DFT results

Compound & Symmetry & System & Method & Result \\
\hline
SrLa2SnO6 & R32 & - & DFT (PBE) & theoretical density 5.291 g cm⁻³; mean nearest-neighbor separation 2.173 Å; unit cell dimension a 6.229 Å; unit cell dimension c 16.25 Å; average of the 3 shortest interatomic distances from the La site 2.302 Å \\
Sb$_{3}$B$_{5}$N$_{8}$ & P3m1, no. 156 & - & r2SCAN+D3(BJ) & theoretical density 4.715 g cm⁻³; mean nearest-neighbor separation 1.773 Å; unit cell dimension a 2.744 Å; unit cell dimension c 28.70 Å; Sb-site bond distance averaged over the first neighbor shell 2.142 Å \\
BaCa2F6 & P-3m1 & P-3m1 order with 17% unlike pairs & DFT (PBEsol) & theoretical density 3.984 g cm⁻³; mean nearest-neighbor separation 2.364 Å; unit cell dimension a 4.036 Å; unit cell dimension c 19.58 Å \\
PtPdGeSi & Pm, no. 6 & - & DFT (PBEsol) & theoretical density 10.87 g cm⁻³; mean nearest-neighbor separation 2.459 Å; unit cell dimension a 5.688 Å; b 3.568 Å; unit cell dimension c 6.056 Å; conventional unit cell angle β 90.03 degrees \\